Simulation summary

hybrid DFT (HSE06) gives trigonal CsKPF₆ (P3m1, No. 156) a DOS within ~0.2 eV of E_F of 0.336 states/eV per atom.
hybrid DFT (HSE06) predicts that trigonal Al₄N₃P (P3m1, No. 156) has a DOS within ~0.2 eV of E_F of 0.018 states/eV per atom.
r2SCAN+D3(BJ) gives monoclinic ordered Zr₁.₅Ti₀.₅PSe₂ (Pm, No. 6) (remark: doubtful) a DOS within ~0.2 eV of E_F of 0.385 states/eV per atom.
hybrid DFT (HSE06) predicts that CoAuCu (P3m1) has a DOS within ~0.2 eV of E_F of 0.274 states/eV per atom, a spin polarization near E_F of -17.35 % and a largest single-site spin moment (m_max) of 1.993 Bohr magnetons.
HISS predicts that hexagonal WCu (P6₃/mmc, No. 194) has a DOS within ~0.2 eV of E_F of 0.707 states/eV per atom and an avg. Fermi velocity v_F of 3.463 10⁵ m/s.
DFT-PBEsol gives hexagonal Ti₄AlSiC₂ (P-6m2, No. 187) a DOS within ~0.2 eV of E_F of 0.389 states/eV per atom, a Hill-averaged shear modulus G_H of 124.6 GPa, an isotropic Young's modulus in the Voigt–Reuss–Hill (VRH) scheme of 296.4 GPa, a second-order elastic constant C11 of 317.9 GPa, a second-order elastic constant C12 of 70.16 GPa and a second-order elastic constant C13 of 87.31 GPa.
MS-B86bl gives tetragonal BaAgZnAs₂ (I-4m2, No. 119) (in the BaCuZnAs₂ lattice) a DOS within ~0.2 eV of E_F of 0.359 states/eV per atom.
DFT (LDA) predicts that trigonal SrLaCu₂As₂ (P-3m1, No. 164) (in the SrLaPt₂As₂ lattice) has a DOS within ~0.2 eV of E_F of 0.368 states/eV per atom.
r2SCAN+D3(BJ) predicts that TaNbVW (F-43m) has a DOS within ~0.2 eV of E_F of 1.133 states/eV per atom, an avg. Fermi velocity v_F of 5.288 10⁵ m/s, an isotropically averaged Drude plasma energy of 7.910 eV and a (ρλ)_avg over directions of 4.871 10⁻¹⁶ Ω m².
WC gives tetragonal YTaGe (P4/nmm, No. 129) (remark: doubtful: the average over energy may be far from the value at the Fermi level itself, and can even change the other way) a DOS within ~0.2 eV of E_F of 0.991 states/eV per atom.
HISS+SOC predicts that tetragonal VZn₃Cu₂ (P4/mmm, No. 123) has a DOS within ~0.2 eV of E_F of 0.275 states/eV per atom.
DFT (LDA) gives TaAg2In (P2/m) a DOS within ~0.2 eV of E_F of 0.540 states/eV per atom and an avg. Fermi velocity v_F of 4.267 10⁵ m/s.